DFT results

PBEsol on r2SCAN geometries gives the point defect Hf(Al) in Al3Sc (Pm-3m, no. 221) (remark: not checked against measurements) an E_sol(Hf), μ_Hf = E_bulk(Hf), μ_Al = E_bulk(Al) of 1.19 eV.
r2SCAN with HSE06 band edges predicts that the point defect Ce(Y) in C-type O3Y2 (substitutional 8a site bonded to 6 O, mean bond length at the site 2.28 Å, chemical-potential limit that minimises the formation energy, μ_Ce − μ_Ce(elemental) = 0 eV, μ_Y − μ_Y(elemental) = -0.51 eV) (remark: not checked against measurements) has an E_f(q = +1, E_F = E_VBM) of -3.29 eV, an E_f(q = 0, E_F = E_VBM) of 0.14 eV, an E_f(q = -1, E_F = E_VBM) of 5.48 eV and a formation energy (E_F = E_g/2) of -0.46 eV.
HSE06+rVV10 on r2SCAN+rVV10 geometries predicts that K adatom on a free-standing 1T-HfS2 monolayer with a nearest-neighbour S divacancy across the layer, one vacancy in the top and one in the bottom face (remark: not checked against measurements) has an energy barrier for passing through the monolayer from the landing site of 2.99 eV.
r2SCAN+rVV10//rev-vdW-DF2 predicts that the conversion of adsorbed SiH4 and adsorbed chlorine into adsorbed SiH3 and adsorbed HCl on Si/Ti-terminated Ti5Si3(0001) (remark: not checked against measurements; run without spin, with rev-vdW-DF2's change with spin added; the program warned about an electronic state) has a reaction energy relative to isolated adsorbed species, without coadsorbate interactions of 2.81 eV.
HSE06 on r2SCAN geometries predicts that an O atom (bonded to 1 In, 2 Ga and 1 Zn at 1.83 to 2.65 Å) in amorphous InGaZnO4 of low density (5.24 g/cm³) (defect-free, quenched sample 8) (remark: such values missed their lab check; a learned potential made the glass) has a nuclear quadrupole coupling constant C_Q of ¹⁷O of -3.49 MHz.
transition-state theory on rev-vdW-DF2//r2SCAN+rVV10 gives the reaction H2O(g) → OH* + H* (dissociative adsorption) at neighbouring atoms of two dimers in one row (bare Si and bare Si) on clean Si(001)-2×1 (2.36 nm² cell) (remark: r2SCAN+rVV10 missed its lab check on barriers; the path was followed in a higher electronic state) a log10(rate/s⁻¹) per free site from the gas at 1 Torr, 800 °C of 4.6, a log10(rate/s⁻¹) per free site from the gas at 1 Torr, 1000 °C of 4.3, a log10 of the rate constant in s⁻¹ from the adsorbed state at 400 °C of 11.4, a log10 of the rate constant in s⁻¹ from the adsorbed state at 600 °C of 11.6, a log10 of the rate constant in s⁻¹ from the adsorbed state at 800 °C of 11.8 and a log10 of the rate constant in s⁻¹ from the adsorbed state at 1000 °C of 11.9.
rev-vdW-DF2 predicts that an ordered monolayer of the thiol C6HF5S (R-SH → RS* + H*, R = pentafluorophenyl, H* on a surface anion) on clean α-Al2O3(0001) surface (molecules packed at 2.56 per nm², 1 to a cell) has a mean number of adsorbate–substrate bonds of 2 per molecule, a d(F_mol–Al_surf) of 2.08 Å and a d(S_mol–Al_surf) of 2.28 Å.
harmonic transition-state theory on r2SCAN+rVV10//rev-vdW-DF2 gives the reaction SiH3* → SiH2* + H* on Si-terminated IrSi(011) (axes b < a < c) (remark: the same calculation in rev-vdW-DF2 missed its lab check on barriers; the saddle is mainly another motion than the bond's breaking; further bonds break past the saddle) a base-10 logarithm of the forward reaction rate constant in s⁻¹ at 200 °C of 7.5, a base-10 logarithm of the forward reaction rate constant in s⁻¹ at 300 °C of 8.4, a base-10 logarithm of the forward reaction rate constant in s⁻¹ at 400 °C of 9.1 and a log₁₀(k_−1/s⁻¹), reverse step, per site with θ = 1 for each reacting adsorbate, T = 300 °C of 4.8.
r2SCAN meta-GGA gives the point defect Ar(i) in beta-N4Si3 (P63/m, no. 176) (in the lowest-lying minimum on its diffusion path) (remark: not checked against measurements) a minimum principal component of the elastic dipole tensor for q = 0 (positive = expansive) of -0.7 eV, an intermediate principal elastic dipole component, charge 0 (sign convention: positive = expansive) of 12.6 eV and a largest principal value of the elastic dipole tensor in charge state 0 (positive for lattice expansion) of 12.6 eV.
transition-state theory on rev-vdW-DF2//r2SCAN+rVV10 predicts that the reaction HfI4 → HfI3* + I* at a full inhibitor layer of trimethoxy(propyl)silane (bound by Si(nPr)(OMe)3 → SiC6H15O3* + ½ H2; 1.9 per nm²) on Ru (0001), bare (1.57 nm² supercell, gas pressure 10 Pa) (remark: not checked against measurements; from a constrained structure, not a true saddle; other bonds change too; the inhibitors move aside, over an unknown barrier; the top may be a constrained point on the way into the layer; with estimated vibrations) has a log10 k_r (reverse reaction, k_r in s⁻¹) at 250 °C of -9.6.
B3LYP-D4/C-PCM with no outer waters predicts that the [SbF3(H2O)2] species in an aqueous medium (roughly square pyramidal, singlet) has a smallest bond length between Sb and F of 1.984 Å, a longest bonded Sb–F distance of 2.013 Å, a shortest bond distance between antimony and an aqua ligand of 2.614 Å and a longest Sb–O(aqua) distance of 2.621 Å.
RPBE//rev-vdW-DF2 predicts that the (011) facet of PtSi (Pnma, no. 62) (outer planes as cut: Si2/Si2/Pt2/Pt2 at depths of 0.0/1.0/1.9/2.2 Å, axes: 5.7 × 3.6 × 6.0 Å) (remark: not checked against measurements; the surface reconstructs far from this termination) has a surface formation energy (at mid-range chemical potentials) of 1.38 J m-2.
rev-vdW-DF2 gives the reaction Al(CH3CH(CH2)CH3)2(Me-amd)* → Al(CH3CH(CH2)CH3)2* + Me-amd* on Al-terminated θ-CuAl2(001) (Me-amd: N,N'-dimethylacetamidinate) (remark: this method puts whole depositions too far uphill) a reaction energy relative to isolated adsorbed species, without coadsorbate interactions of 0.16 eV.
ωB97M-V//ωB97X-D3(BJ) gives gaseous ZnH(NMe2) (name: (dimethylamido)hydridozinc) (remark: not checked against measurements; the ion is at best metastable) an adiabatic electron affinity (EA_a) of -0.25 eV and a vertical electron detachment energy of the anion of 0.63 eV.
PBEsol on HSE06 geometries predicts that the point defect C(N) in wurtzite AlN (charge +1, spin 1, about C1 symmetry, nucleus: Al with 3 N at 1.84 to 1.87 Å and 1 C at 2.06 Å, 2.06 Å from the atom with the most spin) has a ²⁷Al quadrupolar coupling constant of 9.56 MHz and a net unpaired spin inside the atomic Voronoi polyhedron of 0.056 electrons.
CCSD(T)//PBE0-D3(BJ) predicts that the gas-phase reaction Si(NMe2)3(OMe) → Si(NMe2)2(OMe) + NMe2 (remark: not checked against measurements) has an enthalpy of bond dissociation at 298 K of 423.2 kJ mol⁻¹.
LAK on r2SCAN geometries gives a Ga atom (bonded to 4 O; 2.70 Å from the defect) at an O vacancy (charge +2; the missing O was bonded to 1 In and 2 Ga; nearest metals In at 2.1 Å, Ga at 2.2 Å, Ga at 2.3 Å, Ga at 2.7 Å and Ga at 3.2 Å) in amorphous InGaO_x (In/Ga = 1/1) (remark: such values missed their lab check; a learned potential made the glass; includes a lasting rearrangement of the glass) a quadrupole interaction constant C_Q of the ⁷¹Ga nucleus of 20.2 MHz.
LAK predicts that Cu4Pd (P42/m, no. 84) (at the r2SCAN equilibrium geometry) has an a-axis ρ₀λ figure of merit in the constant-mean-free-path approximation of 10.4 ×10⁻¹⁶ Ω m², a c-axis ρ₀λ figure of merit in the constant-mean-free-path approximation of 8.57 ×10⁻¹⁶ Ω m² and a resistivity scaling figure of merit ρλ (constant-λ approximation, from orientation-averaged σ) of 9.71 ×10⁻¹⁶ Ω m².
RPBE//rev-vdW-DF2 predicts that the reaction HI* + O* → OH* + I* on Si-terminated MnP-type RhSi(011) (axes b < a < c) (remark: probably too high; no saddle, as the path falls straight to the products; the top lies below the separated reactants or products) has a peak energy of the proposed reaction pathway with respect to the separately adsorbed reactants of -0.31 eV.
transition-state theory on RPBE//r2SCAN+rVV10 predicts that the reaction SiH2Cl2(g) → SiHCl2* + H* (dissociative adsorption) at the two atoms of one dimer (bare Si and bare Si) on bare Si(001)-2×1 surface with one Sb atom occupying the closest equivalent top-layer position that has no bond to the site (2.36 nm² supercell) (remark: r2SCAN+rVV10 missed its lab check on barriers) has a log10(rate/s⁻¹) per free site from the gas at 1 Torr, 400 °C of -2.3, a log10(rate/s⁻¹) per free site from the gas at 1 Torr, 600 °C of -1.4, a log10(rate/s⁻¹) per free site from the gas at 1 Torr, 800 °C of -0.8 and a log10(rate/s⁻¹) per free site from the gas at 1 Torr, 1000 °C of -0.4.
r2SCAN+rVV10 gives a free-standing (-111) slab of monoclinic (P21/c) Hf0.5Zr0.5O2 with 10 cation layers (Hf/Zr/Hf/Zr plane sequence, bare faces) (remark: not checked against measurements) a mean Bader charge of the cations in cation layer 1 from the higher-vacuum-level face of 2.63 e, a mean Bader charge of the cations in cation layer 2 from the higher-vacuum-level face of 2.67 e, a mean Bader charge of the cations in cation layer 3 from the higher-vacuum-level face of 2.66 e, a mean Bader charge of the cations in cation layer 4 from the higher-vacuum-level face of 2.67 e, a mean Bader charge of the cations in cation layer 5 from the higher-vacuum-level face of 2.67 e and a mean Bader charge of the cations in cation layer 6 from the higher-vacuum-level face of 2.66 e.
r2SCAN + Landauer transport gives the (321) twin boundary in C11b WSi2 (remark: this method missed its lab check on pure metals' clean boundaries; sensitive to the cell, as the crystal has few channels) an area-specific resistance of 27.6 fΩ m², an electron reflection coefficient R (mean) of 78.8 % and a Landauer G/A of 0.02851 ×10¹⁵ S/m².
r2SCAN+rVV10 predicts that benzotriazole adsorbed on bare NiSi(010), in the setting Pnma, whose b is the shortest axis (molecularly adsorbed at 0.89 per nm²) (remark: the thin slab distorts; the surface is metastable, as it has a lower form) has a surface preparation energy (distortion to the adsorption geometry) of 0.38 eV, an adsorbate distortion energy of 1.36 eV, an interaction term of the adsorption energy, with adsorbate and surface in their deformed geometries of -3.81 eV and an adsorption energy contribution from nonlocal vdW correlation of -0.57 eV.
r2SCAN+rVV10 predicts that the added Al atom (originally bonded to 5 F) carrying 2 HCOO (the surface has 2 F fewer) on α-AlF3(01-12) with one added AlF3 unit (1.92 nm² cell) has a Bader atomic charge of Al of 2.63 e, an overall QTAIM (Bader) charge of the ligands of -1.70 e, an Al atom outward displacement of 0.57 Å, a shortest bond length between the Al atom and the surface of 1.82 Å and a number of remaining Al–surface bonds of 2.